Calculated properties

zircon-type ThGeO4 by AMSET without the carriers' screening of phonons (r2SCAN's bands fitted to HSE06's, with spin-orbit coupling) -> share of polar phonons in the pure crystal's scattering of electrons at 900 K 98 %, ratio of the best axis's peak power factor with electrons at 900 K by AMSET to the worst axis's at that doping 1.6, peak power factor with electrons at 900 K by AMSET along the best axis 2.7 μW/(cm K²), conductivity with 10¹⁹ electrons per cm³ at 900 K by AMSET 8 S/cm, mobility with 10¹⁹ electrons per cm³ at 900 K by AMSET 5 cm²/(V s)
Cu6 Ge1 O8 in R-3m, No. 166 by r2SCAN+U -> net magnetic moment 0.00 μB per atom
LaAg2Zn3 in P6/mmm, (30-31) surface by r2SCAN -> surface energy 1.08 J/m²
Lu2 O5 Zr1 in P-1, No. 2 by r2SCAN -> bulk modulus 162 GPa
Cr4 Si5 Zr2 in Ibam, No. 72 by r2SCAN, with independent particles -> film's extinction coefficient k at 365 nm 2.38, film's refractive index n at 365 nm 2.95
Ga1 Hf2 Si1 in P2_1/m, No. 11 by r2SCAN -> density 10.68 g/cm³, energy above competing phases -19 meV/atom, cohesive energy 5.81 eV/atom, states at Fermi level 0.38 per eV per atom
monoclinic AlNbO4 in C2/m, No. 12 by HSE06, on the structure from r2SCAN, of the electrons alone, at long wavelengths -> birefringence in HSE06 0.092, refractive index in HSE06 1.929
GdV2O4 in I41/amd by Boltzmann equation in r2SCAN (remark: without scattering by electrons or spins) -> ratio of the best direction's lattice thermal conductivity to the worst's at 300 K by the Boltzmann equation in r2SCAN 1.26, lattice thermal conductivity in its worst direction at 300 K by the Boltzmann equation in r2SCAN 5.99 W/(m K), mean lattice thermal conductivity in r2SCAN at 300 K 7 W/(m K)
Rh5 Zr3 in Cmcm, No. 63 by r2SCAN -> width of the hyperbolic range of photon energy 0.00 eV, chroma C* 2, lightness L* 77.6, redness a* 2, yellowness b* -1, least plasma energy over polarisations 2.69 eV
P6 Sn2 Sr5 in Pbam, No. 55 by AMSET without the carriers' screening of phonons (r2SCAN's bands fitted to HSE06's, with spin-orbit coupling) -> share of polar phonons in the pure crystal's scattering of holes at 600 K 93 %, ratio of the best axis's peak power factor with holes at 600 K by AMSET to the worst axis's at that doping 10.5, peak power factor with holes at 600 K by AMSET along the best axis 19.7 μW/(cm K²), conductivity with 10¹⁹ holes per cm³ at 600 K by AMSET 21 S/cm, mobility with 10¹⁹ holes per cm³ at 600 K by AMSET 13 cm²/(V s)
In3 Lu5(11-22) slab in P6_3/mcm, No. 193 by r2SCAN -> surface energy 1.13 J/m²
Al1 O5 Ru1 Sr1 in C2/c, No. 15 by r2SCAN -> net magnetic moment 0.00 μB per atom